DFT results

According to r²SCAN+rVV10, the neutral boron interstitial in delta-AuSn [P6_3/mmc] (simulation box of 32 atoms) has a mean density of states in a window of roughly ±0.4 eV centred on EF of 0.361 states/eV per atom.